## Cd₃AsI₂Cl (Pm, No. 6)
HSE06 hybrid DFT results
assured valence-band Fermi surface complexity factor Nv*K* from HSE06: 2.4
assured m*_DOS,h (HSE06): 0.84 mₑ
electron Fermi-surface complexity factor calculated with the HSE06 hybrid functional: 1
effective mass m* of electrons along the axis of smallest mass from the HSE06 hybrid functional: 0.16 mₑ
HSE06 conduction-band effective mass in the heavy-mass direction: 0.22 mₑ
minimum same-k energy spacing from the lowest conduction band to the next near the conduction band minimum in HSE06: 1.01 eV